We ran HSE06 on cubic LiAlF4 (No. 216) and found that its calculated VBM–CBM gap is 9.3 eV. We ran DD-r2SCANH with spin-orbit coupling on Cs2BaH4 (P42/ncm) and found that its calculated VBM–CBM gap is 4.9 eV. When hexagonal CsInO2 (No. 194) is calculated with r2SCAN, the calculated VBM–CBM gap is 2.7 eV. We ran r2SCAN on monoclinic Ca2PdTiO6 (No. 14) and found that its calculated VBM–CBM gap is 1.2 eV.